Q: What does HSE06 give for V3LiO8 [P21/m]?
A: The theoretical electronic band gap is 2.97 eV.